Compound & Symmetry & Case & Theory & Remark & Surface energy [J/m²] \\
\hline
Pd3Sb2(010) surface & Ibam & t_film = 21.7 Å & MACE-MPA-0 (machine-learned potential) & - & 0.43 \\
HfZrCS & R3m & (11-20) surface, 5.0 Å film & HISS & doubtful: it includes the strain energy of another functional's geometry & 2.51 \\
InCuAu(001) surface & I4/mmm & t_film = 6.8 Å & HSE06 & doubtful: it includes the strain energy of another functional's geometry & 0.74 \\
NaIrS2 & P-3m1 & (11-20) surface, 5.4 Å film & SCAN+rVV10 & doubtful: it includes the strain energy of another functional's geometry & 1.38 \\
Ir3InAl2 & P4/mmm & (110) surface, 8.4 Å film & PBEsol & - & 2.09 \\
PdHg & P213 & (110) surface, 11.0 Å film & HSE12 & doubtful: it includes the strain energy of another functional's geometry & 0.84 \\
CoNiSi & Pnma & (001) surface, 10.5 Å film & MACE-MPA-0 (machine-learned potential) & - & 2.29 \\
Bi2AsSe & R-3m & (11-20) surface, 10.2 Å film & PBEsol & - & 0.39 \\
RuIrPd & P3m1 & (11-20) surface, 5.4 Å film & r2SCAN+SOC & doubtful: it includes the strain energy of another functional's geometry & 2.68 \\
AgPtZr4(101) surface & P4/mmm & t_film = 9.5 Å & r2SCAN+SOC & doubtful: it includes the strain energy of another functional's geometry & 1.92 \\
LaPt2Zn4 & P42/mnm & (100) surface, 11.3 Å film & PET-OMat-S (machine-learned potential) & - & 1.23 \\
AgLaCaSe3(010) surface & P2_1/m & t_film = 8.3 Å & LDA & doubtful: it includes the strain energy of another functional's geometry & 0.66 \\
Ga4Ca(100) surface & I4/mmm & t_film = 10.8 Å & HSE06 & doubtful: it includes the strain energy of another functional's geometry & 0.68 \\
Au3Ni4(100) surface & I4/mmm & t_film = 6.9 Å & vdW-DF2 & doubtful: it includes the strain energy of another functional's geometry & 1.05 \\
Ga2GeSe(110) surface & I-42d & t_film = 10.1 Å & r2SCAN & - & 0.64 \\
PdKCsH2(110) surface & I4mm & t_film = 12.0 Å & TPSS & doubtful: it includes the strain energy of another functional's geometry & 0.13 \\
Nb5Sn & Cmmm & (100) surface, 6.9 Å film & MACE-MPA-0 (machine-learned potential) & - & 1.88 \\
LaZn4 & Cmcm & (110) surface, 21.3 Å film & r2SCAN & - & 1.04 \\
InCa4Sb(101) surface & P4/mmm & t_film = 12.9 Å & r2SCAN & - & 0.48 \\
α-molybdenum monoboride(100) surface & - & t_film = 4.7 Å & r2SCAN & - & 3.76 \\
AuK5Cl4(110) surface & C2/m & t_film = 12.6 Å & r2SCAN & - & 0.35 \\
PdCo2NiGe2 & P3m1 & (11-20) surface, 4.0 Å film & r2SCAN & doubtful: it includes the strain energy of another functional's geometry & 1.25 \\
Ir5Ru4V4(101) surface & I4/m & t_film = 10.5 Å & r2SCAN+SOC & doubtful: it includes the strain energy of another functional's geometry & 3.19 \\
PtRh8(110) surface & I4/mmm & t_film = 11.4 Å & PBEsol & - & 2.88 \\
Ga2In2N3As(11-20) surface & P3m1 & t_film = 7.1 Å & SevenNet-0 (machine-learned potential) & - & 0.48 \\
BaAgSF & P4/nmm & (100) surface, 4.2 Å film & PET-OMat-S (machine-learned potential) & - & 0.48 \\
Al5Ni2La(010) surface & Immm & t_film = 10.5 Å & SG4 & doubtful: it includes the strain energy of another functional's geometry & 1.79 \\
AlPdY(001) surface & Pnma & t_film = 3.8 Å & PBEsol & - & 1.41 \\
IrB2 & Pmmn & (001) surface, 8.0 Å film & MS-PBEl & - & 2.49 \\
Ti2NbSiC4(11-20) surface & P3m1 & t_film = 6.5 Å & r2SCAN+SOC & doubtful: it includes the strain energy of another functional's geometry & 1.99 \\
PdTa2(100) surface & P4/nmm & t_film = 8.2 Å & EAM (force field) & - & 2.12 \\
LaScGa2 & Fm-3m & (110) surface, 12.5 Å film & PBEsol & - & 1.10 \\